First-principles data

| Compound | Symmetry | System | Functional | Remark | Result |
|---|---|---|---|---|---|
| hydroxylated monoclinic ZrO2(-111), with 4.5 bridging OH per nm² | - | reaction O-H* + Hf(NEtMe)4 → O-Hf(NEtMe)3* + HNEtMe (Hf(NEtMe)4 = tetrakis(ethylmethylamido)hafnium), 1.33 nm² cell | r2SCAN+rVV10 | - | Bader charge of the reacting O atom at the transition state -1.32 e; Bader charge of the reacting H atom at the transition state 0.59 e; Bader charge of the reacting Hf atom at the transition state 2.55 e; Bader charge of the reacting N atom at the transition state -1.24 e |
| gaseous Co(CO)3 | - | name: tricarbonylcobalt | CCSD(T)//ωB97X-D3(BJ) | spin-contaminated | ionization energy without geometry relaxation 7.94 eV |
| rearranged form of α-cristobalite SiO2(101) with NH2, after replacing 4.9 NH2 per nm² by Cl | - | 1.63 nm² surface cell | rev-vdW-DF2//r2SCAN+rVV10 | the surface is metastable, as it has a lower form | change in vacuum level on surface modification, aligned to the potential in the slab interior 2.05 eV |
| dissociative attachment of a free electron to an isolated HBr molecule to form Br⁻ and H | - | - | PBE0-D3(BJ)//ωB97X-D3(BJ) | not checked against measurements | 0 K thermochemical limit for the reaction 0.36 eV |
| In-doped Si3Ge (P-4m2, 0.694% of Si sites substituted, 2.5×10²⁰ cm⁻³) | - | ordered alloy, periodic array of neutral dopants, site beside 2 Si and 2 Ge, at the undoped r2SCAN lattice, site symmetry mm2, no spin-orbit coupling | r2SCAN | not checked against measurements; another form is close in energy, and other methods may prefer it | dopant scattering strength for holes 0.08 eV from the band edge at scattering vector 0.40 Å⁻¹, as rms matrix element times cell volume 300 eV Å³ |
| Y2Si2O7 in the amorphous state | - | reaction Y-O + H2O → Y-OH + H-O of one molecule with one Y-O bond, at one representative 2.37 Å Y–O bond, attacked Y coordinated by 7 O, leaving O by 1 Si and 2 Y at 87° and 129° to that bond | r2SCAN+rVV10 | a learned potential made the glass; other bonds change too | ΔZPE of the pre-reaction complex (vs. free molecule + bare glass) 0.13 eV |
| gas-phase ligand exchange between MoCl5 and AlI3 to form MoCl4I and AlClI2 | - | - | ωB97X-D3(BJ) | - | length of the reacting Mo–Cl bond in the first reactant 2.28 Å; Mo–Cl Mayer bond order in the first reactant (reacting bond) 1.13; Hirshfeld partial charge on the Mo atom of the first reactant 0.65 e; reacting Al-I bond distance in reactant 2 2.43 Å; Mayer bond order of the reacting Al-I bond in the second reactant 1.29; net atomic charge of Al in the second reactant from Hirshfeld analysis 0.35 e |
| TiNiSi-type LaPdSn | - | crystal structure from r2SCAN, cell edges b, a, c in order of increasing length | LAK | - | areal ballistic conductance for transport normal to the (111) plane 0.401 ×10¹⁵ S/m² |
| low-density non-crystalline InGaZnO4 (mass density 5.24 g/cm³) | - | O atom (neighbours Ga at 1.85 Å (which has 4 O), Zn at 1.91 Å (3 O), Zn at 2.06 Å (4 O), Zn at 2.08 Å (3 O); 3.04 Å from the defect) at an O vacancy (charge 0; the missing O was bonded to 1 Ga and 3 Zn; nearest metals Ga at 1.6 Å, Zn at 1.7 Å, Zn at 2.5 Å, Zn at 2.6 Å and Zn at 3.7 Å) | r2SCAN | such values missed their lab check; a learned potential made the glass | electric quadrupole coupling constant C_Q of the O-17 nucleus 2.42 MHz; η_Q 0.81 |
| amorphous In-Ga-Zn oxide (In:Ga:Zn = 1:1:2) | - | O atom (bonded to 2 In, 1 Ga and 1 Zn at 1.85 to 2.31 Å), defect-free, quenched sample 1 | r2SCAN with semicore states | such values missed their lab check; a learned potential made the glass | electric quadrupole coupling constant C_Q of the O-17 nucleus -2.84 MHz |
| CH3CH(CH2)CH3 detachment step on Al–Co-terminated CoAl(110) (Al(CH3CH(CH2)CH3)2(acac)* → Al(CH3CH(CH2)CH3)(acac)* + CH3CH(CH2)CH3*) | - | acac: acetylacetonate | harmonic transition-state theory on rev-vdW-DF2 | this method missed its lab check on barriers; the program warned about an electronic state; an earlier saddle may be higher | lg(k_fwd/s⁻¹) at 200 °C 5.0; lg(k_fwd/s⁻¹) at 300 °C 6.3; lg(k_fwd/s⁻¹) at 400 °C 7.3; log10 of the reverse reaction rate per site in s⁻¹ at unit coverages and 300 °C -1.3; reactive sticking coefficient at 300 °C (log10) 0.0 |
| amorphous multicomponent oxide with In, Ga and Zn cations in a mole ratio of 1:3:2 | - | Ga atom (neighbours O at 1.79, 1.82 and 1.84 Å; nearest metal Ga at 2.67 Å; 1.87 Å from the defect) at an O vacancy (charge +1; the missing O was bonded to 2 Ga and 1 Zn; nearest metals Ga at 1.9 Å, Ga at 1.9 Å, Zn at 2.8 Å, Ga at 3.2 Å and Ga at 3.3 Å) | r2SCAN | a learned potential made the glass; this form is never the stable one in HSE06 | s-channel spin population in the atom's projector augmented-wave sphere 0.032 electrons; α minus β p-electron population in the atom's PAW sphere 0.076 electrons; d-projected spin population within the atomic PAW sphere 0.018 electrons |
| reaction AlH(N(CH3)3)* → Al(N(CH3)3)* + H* on Al-terminated Al3Ta(110) | - | - | optB88-vdW//rev-vdW-DF2 | the same calculation in rev-vdW-DF2 missed its lab check; the saddle has no imaginary mode on a rigid slab; the top lies below the separated reactants or products | energy barrier for the surface reaction from the adsorbed initial state 0.45 eV |
| orthorhombic Al3 Ni5 | #65 | Ni–vacancy pair on the Al sublattice, axes labelled so that a is shorter than b | r2SCAN | not checked against measurements; a lower path may exist; a lower form of the defect may exist | pressure derivative of the migration enthalpy, ∂H_m/∂p, for hops along b 2.2 Å3; effective attempt frequency ν* from the Vineyard formula, b direction 38 THz; absolute value of the imaginary vibrational frequency of the transition state for the hop along b 3.4 THz |
| Cl/β-Si3N4(10-10) (4.5 adatoms per nm² on the initially bare surface) | - | reaction 1/2 Cl2(g) → Cl(surface), 1.32 nm² surface cell | rev-vdW-DF2//r2SCAN+rVV10 | not checked against measurements; a rebuilt layer, which a real surface needn't reach | mean differential reaction energy over the range from zero to this coverage -2.49 eV; avg. reaction energy, initial coverage 3.0 nm⁻², final coverage as stated -1.39 eV |
| reaction Ti(NH2)(Cp)* → Ti(Cp)* + NH2* on N/Ti-terminated TiN(100) | - | - | RPBE//rev-vdW-DF2 | this method puts whole depositions too far uphill | surface reaction energy ΔE, each adsorbate in its own cell 1.19 eV |
| 4H-SiC | #186 | boron interstitial defect (B_i), 4H polytype, charge +2, spin 1/2, about C3v symmetry, nucleus: C with 4 Si at 1.87 to 1.89 Å, 2.92 Å from the atom with the most spin, mean of 3 alike | r2SCAN on HSE06 geometries | - | site spin magnetisation (Voronoi-cell integration) 0.014 electrons |
| cubic Ge | #227 | H_i at the (111) ESF, charge state +1, relative to its most stable bulk site | PBEsol on rescaled r2SCAN geometries (VASP) | not checked against measurements | segregation energy at a site with 2 germanium neighbours, 1.7 Å from the fault centre -0.029 eV; segregation energy at a site with 2 germanium neighbours, 3.3 Å from the fault centre -0.099 eV |
| gas-phase reaction WCl3(OH)3 → WCl2(OH)3 + Cl | - | - | a collision-limit estimate on CCSD(T)//PBE0-D3(BJ) | not checked against measurements | log10(k∞,max/s⁻¹) at 200 °C -8.6; log10(k∞,max/s⁻¹) at 300 °C -4.1; log10(k∞,max/s⁻¹) at 400 °C -1.0 |
| the gas-phase oxidative addition Rh(C2H4)Cp + CH3OH → RhH(C2H4)(CH3O)Cp | - | - | r2SCAN-D4//ωB97X-D3(BJ) | the same calculation in ωB97M-V missed its lab check on activation energies | enthalpy of the singlet transition state relative to the separated reactants at 298 K -13.4 kJ mol⁻¹ |
| H-transfer step from adsorbed CH3CH2OH to the Cu(111) surface, CH3CH2OH* → CH3CHOH* + H* | - | - | harmonic transition-state theory on rev-vdW-DF2 | this method missed its lab check on barriers | lg(k_fwd/s⁻¹) at 200 °C 0.2; lg(k_fwd/s⁻¹) at 300 °C 2.3; lg(k_fwd/s⁻¹) at 400 °C 3.9; log10 of the reverse reaction rate per site in s⁻¹ at unit coverages and 300 °C 10.0; reactive sticking coefficient at 300 °C (log10) -9.7 |
| amorphous ternary oxide containing indium and gallium in a mole ratio of 3 to 1 | - | O atom (bonded to 4 In; 3.71 Å from the defect) at an O vacancy (charge +2; the missing O was bonded to 2 In and 1 Ga; nearest metals In at 2.1 Å, Ga at 2.4 Å, In at 2.8 Å, In at 3.1 Å and In at 3.5 Å) | HSE06 on r2SCAN geometries | such values missed their lab check; a learned potential made the glass; includes a lasting rearrangement of the glass | electric quadrupole coupling constant C_Q of the O-17 nucleus 2.54 MHz |
| deposition of solid Mo from gaseous MoO2Br2 and HCOOH by MoO2Br2 + 3 HCOOH → Mo + 3 CO2 + 2 HBr + 2 H2O, with all other species gaseous | - | - | CCSD(T) with measured sublimation enthalpies | - | Δ_rH(298 K) -0.91 eV |
| H-covered Si0.75Ge0.25(001)-2×1, strained to the lattice of Si (−1.0%) | - | reaction H* + H* → H2(g) (recombinative desorption) at the two atoms of one dimer (Si-H and Si-H), 2.36 nm² cell | ωB97M-V//r2SCAN+rVV10 with a CCSD(T) cluster correction | r2SCAN+rVV10 missed its lab check on barriers; one random arrangement of the alloy | ΔE‡ 2.93 eV; barrier for the back reaction of the adsorbed products 0.75 eV |
| a free-standing (011) film of 16 cation layers cut from monoclinic (P21/c) Hf0.5Zr0.5O2 | - | Hf and Zr in alternate planes, bare | r2SCAN+rVV10 | not checked against measurements | surface energy σ (mean of both faces) 1.9 J/m²; energy above the bulk monoclinic (P21/c) polymorph 276.9 meV per cation; abs(E_vac(top face) − E_vac(bottom face)) 0.04 eV |
| body-centered cubic Nb | - | substitutional titanium impurity (Ti_Nb) | r2SCAN | the same calculation in PBEsol missed its lab check | relaxation volume -1.0 Å3; biaxial strain coefficient of the formation energy, (110) plane, tensile strain positive 5 meV/%; ∂E_form/∂ε for [100] uniaxial loading with free lateral relaxation, tensile strain positive 3 meV/% |
| Ge-H bond breaking on germanium with H2O as the attacking species (GeH(GeH3)2-H cluster, aq.) | - | 1 further explicit water, in pure water, direct path with no adduct | r2SCAN-D4/SMD//B3LYP-D4 | this method missed its lab check; the change with temperature is unreliable; ωB97M-V's barriers for Ge and SiGe are far above those from measured etch rates | log10 of the Eyring rate constant per bond (s⁻¹) in pure water at 80 °C -18.1; log10 of the Eyring rate constant per bond (s⁻¹) in pure water at 160 °C -13.6 |
| interstitial boron impurity at the (113) twin interface in C54 TiSi2 | - | 1.4 solute atoms nm⁻², cell setting with a shortest and c longest | r2SCAN | not checked against measurements | segregation energy relative to the equivalent site in bulk TiSi2 (negative if bound), most stable site -0.74 eV |
| single gas-phase pair of neutral Ge and Rb atoms | - | lowest-energy electronic solution found, vs. two non-interacting atoms | scalar-relativistic Hartree-Fock | not checked against measurements | two-body interaction energy at 2.2 Å separation 2.878 eV; two-body interaction energy at 2.4 Å separation 1.063 eV; two-body interaction energy at 2.6 Å separation -0.033 eV |
| interstitial hydrogen in amorphous indium gallium zinc oxide (In:Ga:Zn = 2:2:1) | - | 168-atom model no. 8 | DD-PBE0 | a learned potential made the glass; the activation energy is too high, to judge by measurements | long-range migration barrier from the lowest-energy site, charge state +1 1.28 eV |
| Ga2O3 in the amorphous state | - | O vacancy holding one H (charge 0; as H on metal; the missing O was bonded to 3 Ga; nearest metals Ga at 1.2 Å, Ga at 1.8 Å, Ga at 2.5 Å, Ga at 3.1 Å and Ga at 3.2 Å) | HSE06 | not checked against measurements; a learned potential made the glass | energy relative to the average of the states with one more and one fewer electron (positive means this form is never stable) 0.51 eV |
| InGaZnO4:H (R3m, 2.78% substitution on the O site, [H] = 1.4×10²¹ cm⁻³) | - | crystal with Ga and Zn in separate layers, periodic array of neutral dopants, site beside 1 Ga and 3 Zn, at the undoped r2SCAN lattice, site symmetry m, no spin-orbit coupling | HSE06 on r2SCAN geometries | not checked against measurements | Fermi energy measured from the bottom of the conduction band for rigid filling of the undoped host bands with as many electrons 1.329 eV; N(E_F) of the undoped host with rigid bands filled to the same electron concentration 2e+21 per eV per cm³ |